formula	system	functional	remark	result
bare (111)-oriented iridium surface	ordered monolayer of the phosphonic acid C12H27O3P (R-PO(OH)2 → RPO3* + H2, R = dodecyl), 1-molecule cell, 5.24 molecules/nm²	rev-vdW-DF2	-	no. of gauche bonds in tails 0 per cell; mean number of surface anchoring bonds 3 per molecule; bond length ⟨r(O_mol–Ir_surf)⟩ 2.06 Å
4H-SiC(0001), with one OH on each top Si atom	ordered monolayer of the silanetriol C12H25F3O3Si (O-H* + R-Si(OH)3 → O-Si(OH)2R* + H2O, R = 12,12,12-trifluorododecyl), 3.49 molecules per nm², 2 per cell	rev-vdW-DF2	on the hexagonally stacked one of this polytype's two terraces; the silanes aren't cross-linked	no. of gauche bonds in tails 0 per cell; mean number of surface anchoring bonds 1 per molecule; bond length ⟨r(Si_mol–O_surf)⟩ 1.67 Å
bare Al(111)	ordered monolayer of the amine C4H11N (R-NH2 → RNH2*, R = butyl), 4.84 molecules per nm², 1 per cell	rev-vdW-DF2	-	no. of gauche bonds in tails 0 per cell; mean number of surface anchoring bonds 1 per molecule; N(molecule)–Al(surface) bond length 2.14 Å
bare rutile TiO2(110)	ordered monolayer of the phosphonic acid C11H25O3P (R-PO(OH)2 → RPO3H* + H*, R = undecyl, H* on a surface anion), 5.23 molecules per nm², 2 per cell	rev-vdW-DF2	sensitive to the slab's thickness; not every molecule is bonded to the surface; protons moved, so the layer isn't quite the equation's product	no. of gauche bonds in tails 0 per cell; mean number of surface anchoring bonds 1 per molecule; bond length ⟨r(O_mol–Ti_surf)⟩ 2.08 Å
clean TiN(100) surface	ordered monolayer of the phosphonic acid C11H23O3P (R-PO(OH)2 → RPO3H* + ½ H2, R = undec-10-enyl), 2-molecule cell, 4.48 molecules/nm²	rev-vdW-DF2	-	no. of gauche bonds in tails 0 per cell; mean number of surface anchoring bonds 2 per molecule; bond length ⟨r(O_mol–Ti_surf)⟩ 2.07 Å
bare (111)-oriented gold surface	ordered monolayer of the phosphonic acid C4H11O3P (R-PO(OH)2 → RPO3* + H2, R = butyl), 1-molecule cell, 4.58 molecules/nm²	rev-vdW-DF2	without the herringbone reconstruction	no. of gauche bonds in tails 0 per cell; mean number of surface anchoring bonds 3 per molecule; bond length ⟨r(O_mol–Au_surf)⟩ 2.14 Å
clean RuO2(110) surface	ordered monolayer of the thiol C4H10S (R-SH → RS* + H*, R = butyl, H* on a surface anion), 1-molecule cell, 2.55 molecules/nm²	rev-vdW-DF2	r2SCAN+rVV10's magnetism here may be an artefact; without spin, though the layer may be magnetic	no. of gauche bonds in tails 0 per cell; mean number of surface anchoring bonds 1 per molecule; S(molecule)–Ru(surface) bond length 2.30 Å
clean GaN(10-10) surface	ordered monolayer of the carboxylic acid C11H5F17O2 (R-COOH → RCOO* + H*, R = 1H,1H,2H,2H-perfluorodecyl, H* on a surface anion), 1-molecule cell, 2.03 molecules/nm²	rev-vdW-DF2	-	no. of gauche bonds in tails 0 per cell; mean number of surface anchoring bonds 2 per molecule; bond length ⟨r(O_mol–Ga_surf)⟩ 1.97 Å
clean AlN(10-10) surface	ordered monolayer of the thiol C6H5F9S (R-SH → RS* + H*, R = 1H,1H,2H,2H-perfluorohexyl, H* on a surface anion), 1-molecule cell, 2.16 molecules/nm²	rev-vdW-DF2	-	no. of gauche bonds in tails 0 per cell; mean number of surface anchoring bonds 2 per molecule; bond length ⟨r(S_mol–Al_surf)⟩ 2.50 Å
pristine (110) surface of rutile SnO2	ordered monolayer of the sulfonic acid C12H26O3S (R-SO3H → RSO3* + H*, R = dodecyl, H* on a surface anion), 1-molecule cell, 2.33 molecules/nm²	rev-vdW-DF2	sensitive to the slab's thickness	no. of gauche bonds in tails 0 per cell; mean number of surface anchoring bonds 2 per molecule; bond length ⟨r(O_mol–Sn_surf)⟩ 2.17 Å
bare (111)-oriented rhodium surface	ordered monolayer of the alkyne C20H38 (R-C≡CH → RCC* + ½ H2, R = octadecyl), 2-molecule cell, 4.6 molecules/nm²	rev-vdW-DF2	-	no. of gauche bonds in tails 0 per cell; mean number of surface anchoring bonds 5.5 per molecule; bond length ⟨r(C_mol–Rh_surf)⟩ 2.12 Å
clean RuAl(110) surface	ordered monolayer of the thiol C11H25NS (R-SH → RS* + ½ H2, R = 11-aminoundecyl), 2-molecule cell, 3.19 molecules/nm²	rev-vdW-DF2	r2SCAN+rVV10's magnetism here may be an artefact	no. of gauche bonds in tails 0 per cell; mean number of surface anchoring bonds 2 per molecule; bond length ⟨r(S_mol–Ru_surf)⟩ 2.34 Å
clean TiC(100) surface	ordered monolayer of the carboxylic acid C9H18O2 (R-COOH → RCOO* + ½ H2, R = octyl), 2-molecule cell, 4.29 molecules/nm²	rev-vdW-DF2	-	no. of gauche bonds in tails 0 per cell; mean number of surface anchoring bonds 2 per molecule; bond length ⟨r(O_mol–Ti_surf)⟩ 2.06 Å
pristine (110) surface of rutile GeO2	ordered monolayer of the carboxylic acid C13H26O2 (R-COOH → RCOO* + H*, R = dodecyl, H* on a surface anion), 2-molecule cell, 3.74 molecules/nm²	rev-vdW-DF2	sensitive to the slab's thickness	no. of gauche bonds in tails 0 per cell; mean number of surface anchoring bonds 1.5 per molecule; bond length ⟨r(O_mol–Ge_surf)⟩ 2.01 Å
bare (111)-oriented nickel surface	ordered monolayer of the thiol C12H26S (R-SH → RS* + ½ H2, R = dodecyl), 2-molecule cell, 5.5 molecules/nm²	rev-vdW-DF2	not fully relaxed	no. of gauche bonds in tails 0 per cell; mean number of surface anchoring bonds 3 per molecule; bond length ⟨r(S_mol–Ni_surf)⟩ 2.32 Å
bare (10-10)-oriented ruthenium surface	ordered monolayer of the thiol C4H10S (R-SH → RS* + ½ H2, R = butyl), 1-molecule cell, 4.36 molecules/nm²	rev-vdW-DF2	-	no. of gauche bonds in tails 0 per cell; mean number of surface anchoring bonds 2 per molecule; bond length ⟨r(S_mol–Ru_surf)⟩ 2.35 Å